Calculated properties

According to scalar-relativistic r²SCAN, the La + Pb system (two neutral atoms in free space) (lowest-energy electronic state found) has a gap from the lowest to the next electron configuration found with the atoms 1 Å apart of 0.12 eV, a gap from the lowest to the next electron configuration found with the atoms 1.1 Å apart of 0.44 eV, a gap from the lowest to the next electron configuration found with the atoms 1.2 Å apart of 0.04 eV, a gap from the lowest to the next electron configuration found with the atoms 1.3 Å apart of 0.57 eV, a gap from the lowest to the next electron configuration found with the atoms 1.4 Å apart of 0.71 eV and a gap from the lowest to the next electron configuration found with the atoms 1.5 Å apart of 0.62 eV.